Simulation summary

## wurtzite aluminum nitride, complex formed by aluminum-site calcium and aluminum-site germanium, charge -1, spin 1/2, about C1 symmetry, nucleus: Al with 4 N at 1.88 to 1.90 Å, 5.15 Å from the atom with the most spin
HSE06 results
remark: this charge is never the stable one
quadrupole coupling eQVzz/h of ²⁷Al: 1.89 MHz
field-gradient asymmetry η: 0.63
net spin on the atom (in its Voronoi cell): 0.004 electrons
net s spin on the atom (in its PAW sphere): 0.002 electrons
net p spin on the atom (in its PAW sphere): 0.001 electrons

## non-polar orthorhombic (Pbcn) HfO2 with uncompensated vacancies on 3.12% of the O sites, clamped to the polar phase's (001) plane at -2% biaxial strain, in its own lowest orientation, Hf32O62 cell
HSE06 on r2SCAN+rVV10 geometries results
remark: not checked against measurements
highest filled level relative to the polar Pca21 film's (aligned at the anions): 0.22 eV
lowest empty level relative to the polar Pca21 film's (aligned at the anions): -0.04 eV